First-principles data

orthorhombic NbRhSi(100) surface [Pnma] (outermost layer half a layer of Nb, subsurface Rh) was studied in DFT-r2SCAN, where its work function equals 3.96 eV.
Carbon diffusing interstitially in SnO (tetragonal, -2 charge state) was studied in DFT-r2SCAN (remark: In r2SCAN a form with the displaced host atom further from the guest, or the host further rearranged, lies up to 0.8 eV below the lowest compact form; this method missed its lab check), where its hopping barrier within the (0 0 1) plane equals 1.30 eV.
Within r2SCAN+rVV10, rhombohedral NiGaTe [R-3m] is found to have a monolayer strain on release from the crystal of -0.6 %, an interlayer d-spacing of the bulk of 8.46 angstrom and a distance of closest approach between atoms of different layers of 3.75 angstrom.
Within r2SCAN with HSE06 band edges, a Li<sub>i</sub> center in triclinic Li<sub>8</sub>Ta<sub>2</sub>O<sub>9</sub> [P-1] (in the growth that favours it most) (remark: further charges may be stable) is found to have a defect formation energy of the +1 charge state for E<sub>F</sub> at the valence band edge of -3.02 eV and a defect formation energy of the 0 charge state for E<sub>F</sub> at the valence band edge of 1.81 eV.
Within DFT-r2SCAN, Nb<sub>2</sub>GaC MAX phase(0001) surface [P6<sub>3</sub>/mmc] (outermost layer Nb, subsurface C and, on the other side, outermost layer Ga, subsurface Nb) is found to have an average surface energy of 2.40 J m⁻² and a half the trace of the mean surface stress tensor (tensile positive) of 1.1 N/m.
Within r2SCAN with HSE06 band edges, a H<sub>i</sub> center in monoclinic In<sub>2</sub>Ti<sub>2</sub>O<sub>7</sub> [C2/m] (in the growth that favours it most) is found to have a formation energy ΔE<sub>f</sub> with the Fermi level at the center of the bandgap of 0.09 eV.
Within DFT-r2SCAN, hexagonal CaIn<sub>2</sub>P<sub>2</sub>(10-11) surface [P6<sub>3</sub>/mmc] (outermost layer half a layer of CaIn<sub>2</sub>, subsurface In) is found to have a directionally averaged tensile surface stress of -0.1 N/m.
orthorhombic Hg(OH)F(100) surface [P2<sub>1</sub>2<sub>1</sub>2<sub>1</sub>] (outermost layer H, subsurface O, F and 2 Hg) was studied in DFT-r2SCAN, where its computed electronic band gap of the surface equals 1.72 eV.
Within r2SCAN with HSE06 band edges, a S<sub>F</sub> center in orthorhombic Ba<sub>2</sub>Y(CO<sub>3</sub>)<sub>2</sub>F<sub>3</sub> [Pbcn] (site 8d at 0.09 0.15 0.58) (remark: further charges may be stable) is found to have a transition level (+3/+1) above E<sub>v</sub> of 0.96 eV, a transition level (+3/+1) below E<sub>c</sub> of 6.40 eV, a donor level (+1/0) above E<sub>v</sub> of 2.42 eV, a donor level (+1/0) below E<sub>c</sub> of 4.95 eV, an acceptor level (0/-1) above E<sub>v</sub> of 2.73 eV and an acceptor level (0/-1) below E<sub>c</sub> of 4.63 eV.
Within r2SCAN with HSE06 band edges, a N<sub>O</sub> center in trigonal ScTiSbO<sub>6</sub> [P-31c] (remark: further charges may be stable) is found to have a full width at half maximum of the emission band at 300 K for hole capture at charge -1 of 0.67 eV.
A nearest-neighbor F<sub>O</sub>–V<sub>O</sub> pair in wurtzite BeO [P6<sub>3</sub>mc] was studied in PBE0 (remark: F_O–v_O(-2) has rearranged away from the named sites), where its complex binding energy for F<sub>O</sub><sup>-1</sup> + V<sub>O</sub><sup>-1</sup> → (F<sub>O</sub>–V<sub>O</sub>)<sup>-2</sup> (positive = bound) equals 1.46 eV.
A N<sub>O</sub> center in hexagonal Sc<sub>2</sub>(SeO<sub>3</sub>)<sub>3</sub> [P6<sub>3</sub>/m] (site 6h at 0.13 0.51 0.25) was studied in r2SCAN with HSE06 band edges, where its donor level (+1/0) above E<sub>v</sub> equals 0.84 eV, its donor level (+1/0) below E<sub>c</sub> equals 4.87 eV, its acceptor level (0/-1) above E<sub>v</sub> equals 2.46 eV and its acceptor level (0/-1) below E<sub>c</sub> equals 3.25 eV.
Within r2SCAN+rVV10 with HSE06 band edges, Mo on Hf's site in HfMo2O8 [P-31c] (site 2b at 0 0 0) is found to have a number of unpaired electrons in the +2 charge state of 0.00, a number of unpaired electrons in the +1 charge state of 1, a number of unpaired electrons in the 0 charge state of 2 and a number of unpaired electrons in the -1 charge state of 3.
Within r2SCAN+rVV10, Yb(NO3)3 [P21/c] is found to have a monolayer EA of 7.70 eV, an overall nucleus-to-nucleus thickness of the 2D sheet of 9.50 angstrom, an interlayer d-spacing of the bulk of 10.82 angstrom and a distance of closest approach between atoms of different layers of 2.89 angstrom.
Within r2SCAN+rVV10, orthorhombic ordered In<sub>0.2</sub>Al<sub>0.8</sub>Sb(010) surface [Imm2] (outermost layer AlSb, subsurface AlSb and InSb, from the bulk band edges) is found to have a CBM depth below vacuum of 3.64 eV.
Within DFT-r2SCAN, the (100) surface of YIrF7 [P21/c] (ending in F over F, from the bulk band edges) is found to have an IP of 7.96 eV.
Within r2SCAN with HSE06 band edges, a Zr<sub>Y</sub> center in monoclinic YWN<sub>3</sub> [P2<sub>1</sub>/m] (in equilibrium with the phases into which the crystal would decompose) is found to have a formation energy ΔE<sub>f</sub> with the Fermi level at the center of the bandgap of 0.39 eV.
Within DFT-r2SCAN, monoclinic YMg<sub>11</sub>Pd(021) surface [C2/m] (outermost layer half a layer of Mg, subsurface Mg and Mg<sub>3</sub>Pd) is found to have a work function of 3.75 eV.
Within DFT-HSE06, the (10-11) surface of SrAs2O6 [P63/mcm] (ending in O over O and As, from the bulk band edges) is found to have an IP of 9.03 eV.
F on O's site in β-Li3TaO4 [C2/c] (site 8f at 0.2 0.12 0.37, in the growth that favours it most) was studied in r2SCAN with HSE06 band edges (remark: further charges may be stable), where its defect formation energy of the +1 charge state for E<sub>F</sub> at the valence band edge equals -3.51 eV, its defect formation energy of the 0 charge state for E<sub>F</sub> at the valence band edge equals 0.99 eV and its defect formation energy of the -1 charge state for E<sub>F</sub> at the valence band edge equals 6.49 eV.
Interstitial Ag in Rb2Ag4S3 [C2/m] (in the growth that favours it most) was studied in r2SCAN with HSE06 band edges (remark: further charges may be stable), where its defect formation energy of the +1 charge state for E<sub>F</sub> at the valence band edge equals 0.55 eV.
A nearest-neighbor Sn<sub>Zn</sub>–Sn<sub>Zn</sub> pair in wurtzite ZnO was studied in DFT-HSE06 (remark: Sn_Zn–Sn_Zn(+4) may not be converged), where its net spin magnetic moment m<sub>s</sub> at defect charge +4 equals 0 μB.
Within r2SCAN+rVV10, trigonal GeAsTe<sub>3</sub>(10-13) surface [P-31m] (outermost layer Te, subsurface Te, half a layer of Ge, Te, As, Te and Te) is found to have an outward relaxation of surface Te atoms relative to the slab center of -0.07 angstrom.
The (001) surface of Mg5Si2O8F2 [P21/c] (ending in O over MgO, from the bulk band edges) was studied in DFT-HSE06, where its IP equals 8.90 eV.